Computed values

gaseous ZrCl3Br, name: bromotrichlorozirconium | B2GP-PLYP-D3(BJ)//ωB97X-D3(BJ) (remark: not checked against measurements) | ionization energy (adiabatic) 10.80 eV | vertical electron affinity EA_v 1.02 eV | AEA 1.57 eV | vertical photodetachment energy of the anion 2.13 eV
gaseous CFClI2, name: chlorofluorodiiodomethane | CCSD(T)//ωB97X-D3(BJ) (remark: not checked against measurements) | adiabatic ionisation potential (AIP) for forming the rearranged cation 9.38 eV | vertical electron affinity EA_v 0.84 eV | AEA 1.69 eV | vertical photodetachment energy of the anion 2.49 eV
gaseous SnH2Br2, name: dibromodihydridotin | PBE0-D3(BJ)//ωB97X-D3(BJ) (remark: not checked against measurements) | ionization energy (adiabatic) 9.78 eV | vertical electron affinity EA_v 0.18 eV | AEA 1.61 eV | vertical photodetachment energy of the anion 3.00 eV
gaseous C5F10O, name: perfluoro(3-methyl-2-butanone) | r²SCAN-D4//ωB97X-D3(BJ) | ionization energy (adiabatic) 10.69 eV
gaseous GaMe2(tBu), name: (tert-butyl)dimethylgallium | ωB97M-V//ωB97X-D3(BJ) (remark: not checked against measurements) | ionization energy (adiabatic) 7.50 eV
gaseous ZrCl2(StBu), name: (tert-butanethiolato)dichlorozirconium | ωB97M-V//ωB97X-D3(BJ) (remark: not checked against measurements) | ionization energy (adiabatic) 6.63 eV
gaseous NiF(dmap), name: (1-dimethylamino-2-propoxo)fluoronickel | ωB97M-V//ωB97X-D3(BJ) (remark: not checked against measurements) | ionization energy (adiabatic) 8.46 eV | AEA 0.81 eV | vertical photodetachment energy of the anion 1.12 eV
gaseous ZnEtCl, name: chloro(ethyl)zinc | r²SCAN-D4//ωB97X-D3(BJ) (remark: not checked against measurements) | ionization energy (adiabatic) 9.35 eV | AEA 0.29 eV | vertical photodetachment energy of the anion 1.31 eV
gaseous W(OMe)4, name: tetramethoxotungsten | ωB97M-V//ωB97X-D3(BJ) (remark: not checked against measurements) | ionization energy (adiabatic) 6.14 eV | AEA 0.36 eV
gaseous SF2Br, name: bromodifluorosulfur | ωB97M-V//ωB97X-D3(BJ) | ionization energy (adiabatic) 7.98 eV
gaseous AsI3, name: arsenic triiodide | PBE0-D3(BJ)//ωB97X-D3(BJ) (remark: not checked against measurements) | ionization energy (adiabatic) 8.80 eV | AEA 2.28 eV
gaseous AlPh, name: phenylaluminium | ωB97M-V//ωB97X-D3(BJ) (remark: not checked against measurements) | ionization energy (adiabatic) 7.57 eV
gaseous AlI2, name: aluminium diiodide | PBE0-D3(BJ)//ωB97X-D3(BJ) | ionization energy (adiabatic) 7.28 eV
gaseous c-C4HF7, name: heptafluorocyclobutane | B2GP-PLYP-D3(BJ)//ωB97X-D3(BJ) (remark: not checked against measurements) | adiabatic ionisation potential (AIP) for forming the rearranged cation 11.08 eV | adiabatic EA with a considerably stretched optimized anion 0.35 eV | VDE (pronounced bond lengthening in the anion) 3.04 eV
gaseous CH2Br2, name: dibromomethane | PBE0-D3(BJ)//ωB97X-D3(BJ) (remark: not checked against measurements) | adiabatic ionisation potential (AIP) for forming the rearranged cation 9.93 eV | electron affinity (adiabatic, anion in loosely held pieces) 0.90 eV | VDE of the anion (dissociated into weakly bound fragments) 3.51 eV
gaseous MgF2, name: magnesium difluoride | CCSD(T)//ωB97X-D3(BJ) (remark: not checked against measurements) | ionization energy (adiabatic) 13.00 eV | vertical electron affinity EA_v 0.32 eV | AEA 0.68 eV | vertical photodetachment energy of the anion 1.33 eV
gaseous TiO, name: titanium monoxide | CCSD(T)//ωB97X-D3(BJ) | ionization energy (adiabatic) 6.85 eV
gaseous GaF2(SMe2), name: (dimethyl sulfide)difluorogallium | ωB97M-V//ωB97X-D3(BJ) (remark: not checked against measurements) | ionization energy (adiabatic) 6.86 eV
gaseous ReO2Me, name: methyldioxorhenium | ωB97M-V//ωB97X-D3(BJ) (remark: not checked against measurements) | ionization energy (adiabatic) 9.07 eV | vertical electron affinity EA_v 1.50 eV | AEA 2.17 eV | vertical photodetachment energy of the anion 2.47 eV
gaseous GeH(GeH3), name: (germyl)hydridogermanium | CCSD(T)//ωB97X-D3(BJ) (remark: not checked against measurements) | ionization energy (adiabatic) 8.27 eV | vertical electron affinity EA_v 1.47 eV | AEA 1.60 eV | vertical photodetachment energy of the anion 1.67 eV
gaseous MoSCl4, name: tetrachlorosulfidomolybdenum | B2GP-PLYP-D3(BJ)//ωB97X-D3(BJ) (remark: not checked against measurements) | adiabatic ionisation potential (AIP) for forming the rearranged cation 9.50 eV | vertical electron affinity EA_v 3.50 eV | AEA 3.79 eV | vertical photodetachment energy of the anion 3.81 eV
gaseous [AlH3]2, name: aluminium trihydride dimer | r²SCAN-D4//ωB97X-D3(BJ) | ionization energy (adiabatic) 9.35 eV
gaseous WOCl4(SMe2), name: tetrachloro(dimethyl sulfide)oxotungsten | PBE0-D3(BJ)//ωB97X-D3(BJ) (remark: not checked against measurements; DFT may falsely share the charge between the ion's pieces) | AIE (cation is a loosely bound fragment complex) 8.62 eV
gaseous BBrI, name: bromoiodoboron | ωB97M-V//ωB97X-D3(BJ) | ionization energy (adiabatic) 6.86 eV